Computed values

eta2-AlCu (C2/m), (010)-oriented single crystal, current in the (010) plane at 90° to [001], completely diffuse boundary scattering at the surfaces by r²SCAN + a Boltzmann size-effect model (remark: not checked against measurements; its bulk resistivity comes from a calculation that missed its lab check) -> thin-film resistivity at 295 K and 5 nm thickness 15.4 μΩ-cm, thin-film resistivity at 295 K and 10 nm thickness 11.8 μΩ-cm, thin-film resistivity at 295 K and 20 nm thickness 9.34 μΩ-cm
auricupride (AuCu3), (110)-oriented single crystal, current in the (110) plane at 90° to [001], completely diffuse boundary scattering at the surfaces by r²SCAN + a Boltzmann size-effect model (remark: not checked against measurements; its bulk resistivity comes from a calculation that missed its lab check) -> thin-film resistivity at 295 K and 5 nm thickness 14.8 μΩ-cm, thin-film resistivity at 295 K and 10 nm thickness 9.04 μΩ-cm, thin-film resistivity at 295 K and 20 nm thickness 6.02 μΩ-cm
dicopper antimonide (P4/nmm), grain-boundary-free, perfectly rough surfaces (p = 0), orientationally averaged by r²SCAN + a Boltzmann size-effect model (remark: not checked against measurements; its bulk resistivity comes from a calculation that missed its lab check) -> thin-film resistivity at 295 K and 5 nm thickness 20.5 μΩ-cm, thin-film resistivity at 295 K and 10 nm thickness 15.2 μΩ-cm, thin-film resistivity at 295 K and 20 nm thickness 12.3 μΩ-cm, thin-film resistivity at 295 K and 50 nm thickness 10.5 μΩ-cm
Ta-Be compound Ta3Be2 (P4/mbm), (110) surface orientation, [001] transport direction, no grain boundaries, purely diffuse surface scattering by r²SCAN + a Boltzmann size-effect model (remark: not checked against measurements; its bulk resistivity comes from a calculation that missed its lab check; the phonons aren't converged) -> thin-film resistivity at 295 K and 5 nm thickness 26.2 μΩ-cm, thin-film resistivity at 295 K and 10 nm thickness 23.7 μΩ-cm, thin-film resistivity at 295 K and 20 nm thickness 22.5 μΩ-cm